DFT results

Calculations on rhombohedral In₄AlGa₃O₁₂ [No. 146] with DFT (PBE) (remark: doubtful: the cell and its end members may not have kept one structure) yield an InAlO₃–InGaO₃ mixing energy (R3c endmembers as reference) of 3.568 meV atom⁻¹.